First-principles data

Formula; Space group; System; Functional; Result
GeO8Si3; C2, No. 5; under biaxial strain of +1% in the (001) plane, other dimensions fixed; DFT-PBE; "mean distance to the nearest neighbour 1.639 Å; shortest distance from Ge to its first shell of neighbours 1.753 Å; longest distance from Ge to its first shell of neighbours 1.756 Å"
CuSbS2; Pnma; +3.6% shear strain between [100] and [001]; DFT-PBEsol; "mean distance to the nearest neighbour 2.322 Å; shortest distance from S to its first shell of neighbours 2.256 Å; longest distance from S to its first shell of neighbours 2.487 Å"
germanium monophosphide; -; two-dimensional structure, under an in-plane biaxial strain of +0.75%; DFT (LDA); "mean distance to the nearest neighbour 2.329 Å; height between the outermost atoms 4.872 Å; shortest distance from Ge to its first shell of neighbours 2.321 Å; longest distance from Ge to its first shell of neighbours 2.438 Å"
BiGaO6Pb2; Fm-3m, No. 225; fixed ScPb2BiO6 cell; DFT-PBE; "mean distance to the nearest neighbour 2.228 Å; mean distance from the Ga site to its 6 nearest neighbours 2.030 Å"